compound  space group  method  result
Zr2TaSn  Cmcm  MACE-MPA-0 (machine-learned potential)  lowest optical phonon at the zone centre (negative if imaginary) 76.02 cm⁻¹
ZnYPd2  P4/mmm  r²SCAN+rVV10  formation energy -0.71 eV per atom